A H interstitial defect in β-silicon carbide (charge -1, no free-carrier scattering, 1e20 defects/cm³) was studied in r2SCAN + T-matrix and Boltzmann transport (remark: this method missed its lab check on dopants that give free carriers; the defect's scattering is probably a little low; may not be converged in the phonon mesh), where its lattice contribution to thermal conductivity at 300 K including boundary scattering with Lb = 20 nm equals 32.2 W/(m·K), its lattice contribution to thermal conductivity at 300 K including boundary scattering with Lb = 100 nm equals 77.7 W/(m·K) and its lattice contribution to thermal conductivity at 300 K including boundary scattering with Lb = 1000 nm equals 159 W/(m·K). A F interstitial defect in cubic diamond (carbon) (charge +1, no free-carrier scattering) was studied in r2SCAN + T-matrix and Boltzmann transport (remark: this method missed its lab check on dopants that give free carriers; rough, as an atom is too loosely held to be harmonic), where its lattice thermal conductivity κL (300 K, 1e17 defects/cm³) equals 2330 W/(m·K), its phonon thermal conductivity at 300 K and a defect density of 1 × 10¹⁸ cm⁻³ equals 2270 W/(m·K), its phonon contribution to the thermal conductivity at 300 K with 1 × 10¹⁹ defects per cm³ equals 1820 W/(m·K), its lattice thermal conductivity at 300 K for a defect concentration of 1 × 10²⁰ cm⁻³ equals 888 W/(m·K) and its kL (300 K, defect conc. 1e21 cm⁻³) equals 308 W/(m·K). Ga substituting for Si in zincblende GeSi (ordered model, charge -1, no free-carrier scattering, 1e20 defects/cm³) was studied in HSE06 (partly with r2SCAN force constants) + T-matrix and Boltzmann transport (remark: the same calculation in r2SCAN missed its lab check on dopants that give free carriers; the real, disordered material conducts heat much less well), where its lattice contribution to thermal conductivity at 300 K including boundary scattering with Lb = 20 nm equals 8.92 W/(m·K), its lattice contribution to thermal conductivity at 300 K including boundary scattering with Lb = 100 nm equals 20.2 W/(m·K) and its lattice contribution to thermal conductivity at 300 K including boundary scattering with Lb = 1000 nm equals 40.8 W/(m·K). Fe substituting for B in zincblende boron nitride (charge +1, no free-carrier scattering) was studied in HSE06 (partly with r2SCAN force constants) + T-matrix and Boltzmann transport (remark: the same calculation in r2SCAN missed its lab check on dopants that give free carriers; the defect's scattering is probably a little low; from a small supercell, whose images affect the defect strongly), where its lattice thermal conductivity κL (300 K, 1e17 defects/cm³) equals 901 W/(m·K), its phonon thermal conductivity at 300 K and a defect density of 1 × 10¹⁸ cm⁻³ equals 868 W/(m·K), its phonon contribution to the thermal conductivity at 300 K with 1 × 10¹⁹ defects per cm³ equals 719 W/(m·K), its lattice thermal conductivity at 300 K for a defect concentration of 1 × 10²⁰ cm⁻³ equals 397 W/(m·K) and its kL (300 K, defect conc. 1e21 cm⁻³) equals 135 W/(m·K). Within r2SCAN + T-matrix and Boltzmann transport, the Al vacancy in alpha-alumina (charge -3, no free-carrier scattering, averaged over directions) (remark: this method missed its lab check on dopants that give free carriers; the defect's scattering is probably a little low; the change in the bonds probably reaches beyond the atoms calculated; a lower structure may have been missed; this charge state may not be the stable one) is found to have a lattice thermal conductivity κL (300 K, 1e17 defects/cm³) of 39.5 W/(m·K), a phonon thermal conductivity at 300 K and a defect density of 1 × 10¹⁸ cm⁻³ of 39.4 W/(m·K), a phonon contribution to the thermal conductivity at 300 K with 1 × 10¹⁹ defects per cm³ of 37.9 W/(m·K), a lattice thermal conductivity at 300 K for a defect concentration of 1 × 10²⁰ cm⁻³ of 29.7 W/(m·K) and a kL (300 K, defect conc. 1e21 cm⁻³) of 15.4 W/(m·K). Ti substituting for Al in AlN (aluminum nitride) (charge +1, no free-carrier scattering, 1e20 defects/cm³) was studied in HSE06 (partly with r2SCAN force constants) + T-matrix and Boltzmann transport (remark: the same calculation in r2SCAN missed its lab check on dopants that give free carriers; the defect's scattering is probably a little low), where its in-plane (⊥ c) lattice thermal conductivity at 300 K equals 236 W/(m·K) and its lattice thermal conductivity along the c axis at 300 K equals 216 W/(m·K). Within PBEsol (partly with r2SCAN force constants) + T-matrix and Boltzmann transport, H on N's site in wurtzite GaN (P63mc) (neutral, H relaxed off the site, like an interstitial beside a vacancy, 1e20 defects/cm³) (remark: the same calculation in r2SCAN missed its lab check; from a small supercell, whose images affect the defect strongly) is found to have an in-plane (⊥ c) lattice thermal conductivity at 300 K of 79.7 W/(m·K) and a lattice thermal conductivity along the c axis at 300 K of 77.9 W/(m·K). Be substituting for Zn in ZnO (zinc oxide) (neutral, 1e20 defects/cm³, averaged over directions) was studied in r2SCAN + T-matrix and Boltzmann transport (remark: this method missed its lab check), where its lattice contribution to thermal conductivity at 300 K including boundary scattering with Lb = 20 nm equals 9.61 W/(m·K), its lattice contribution to thermal conductivity at 300 K including boundary scattering with Lb = 100 nm equals 18.0 W/(m·K) and its lattice contribution to thermal conductivity at 300 K including boundary scattering with Lb = 1000 nm equals 28.9 W/(m·K). Within HSE06 (partly with r2SCAN force constants) + T-matrix and Boltzmann transport, the N vacancy in beta-silicon nitride (2c (on the threefold axis) N site, charge +1, no free-carrier scattering, 1e20 defects/cm³) (remark: the same calculation in r2SCAN missed its lab check on dopants that give free carriers; the defect's scattering is probably a little low; this method makes the pure crystal's conductivity far too high; a lower structure may have been missed; this charge state may not be the stable one) is found to have an in-plane (⊥ c) lattice thermal conductivity at 300 K of 75.6 W/(m·K) and a lattice thermal conductivity along the c axis at 300 K of 162 W/(m·K). Within PBEsol (partly with r2SCAN force constants) + T-matrix and Boltzmann transport, Ti substituting for In in InP (indium phosphide) (charge +1, no free-carrier scattering) (remark: the same calculation in r2SCAN missed its lab check on dopants that give free carriers; the defect's scattering is probably a little low) is found to have a lattice thermal conductivity κL (300 K, 1e17 defects/cm³) of 51.0 W/(m·K), a phonon thermal conductivity at 300 K and a defect density of 1 × 10¹⁸ cm⁻³ of 49.8 W/(m·K), a phonon contribution to the thermal conductivity at 300 K with 1 × 10¹⁹ defects per cm³ of 41.5 W/(m·K), a lattice thermal conductivity at 300 K for a defect concentration of 1 × 10²⁰ cm⁻³ of 21.6 W/(m·K) and a kL (300 K, defect conc. 1e21 cm⁻³) of 8.84 W/(m·K). C substituting for Hf in monoclinic hafnium oxide (neutral, C relaxed off the site, like an interstitial beside a vacancy, 1e20 defects/cm³, axes a < b < c) was studied in r2SCAN + T-matrix and Boltzmann transport (remark: this method missed its lab check; the host's anharmonic force constants fit less well than usual), where its lattice thermal conductivity along the a axis at 300 K equals 9.59 W/(m·K), its b-axis lattice thermal conductivity κ_lat at 300 K equals 10.3 W/(m·K) and its lattice contribution to the thermal conductivity normal to both the a and b axes at 300 K equals 8.37 W/(m·K). Within HSE06 (partly with r2SCAN force constants) + T-matrix and Boltzmann transport, Hf substituting for Ga in rhombohedral ZnInGaO₄ (indium gallium zinc oxide) (R3m) (ordered model, charge +1, no free-carrier scattering, 1e20 defects/cm³, averaged over directions) (remark: the same calculation in r2SCAN missed its lab check on dopants that give free carriers; the real, disordered material conducts heat much less well) is found to have a κ_lat at 300 K with the defects modeled as pure mass disorder of 22.0 W/(m·K). Si substituting for Be in wurtzite beryllium oxide (P6₃mc) (neutral, 1e20 defects/cm³, averaged over directions) was studied in HSE06 (partly with r2SCAN force constants) + T-matrix and Boltzmann transport (remark: the same calculation in r2SCAN missed its lab check), where its κ_lat at 300 K with the defects modeled as pure mass disorder equals 245 W/(m·K) and its κ_lat at 300 K with the defect modeled as a pure force-constant perturbation equals 140 W/(m·K). Re on Ga's site in zinc-blende GaAs (F-43m) (neutral, 1e20 defects/cm³) was studied in r2SCAN + T-matrix and Boltzmann transport (remark: this method missed its lab check), where its κ_lat at 300 K with the defects modeled as pure mass disorder equals 26.6 W/(m·K) and its κ_lat at 300 K with the defect modeled as a pure force-constant perturbation equals 36.5 W/(m·K). Within r2SCAN + T-matrix and Boltzmann transport, C substituting for O in bixbyite indium oxide (charge -1, 1 unpaired electron, no free-carrier scattering, 1e20 defects/cm³) (remark: this method missed its lab check on dopants that give free carriers; leaves out scattering by the defect's spin or reorientation; the change in the bonds probably reaches beyond the atoms calculated) is found to have a κ_lat at 300 K with the defects modeled as pure mass disorder of 13.4 W/(m·K). Within HSE06 (partly with r2SCAN force constants) + T-matrix and Boltzmann transport, a substitutional Mo atom in Si (silicon) (neutral, 2 unpaired electrons, 1e20 defects/cm³) (remark: the same calculation in r2SCAN missed its lab check; leaves out scattering by the defect's spin or reorientation; from a small supercell, whose images affect the defect strongly) is found to have a lattice contribution to thermal conductivity at 300 K including boundary scattering with Lb = 20 nm of 13.0 W/(m·K), a lattice contribution to thermal conductivity at 300 K including boundary scattering with Lb = 100 nm of 24.2 W/(m·K) and a lattice contribution to thermal conductivity at 300 K including boundary scattering with Lb = 1000 nm of 37.0 W/(m·K).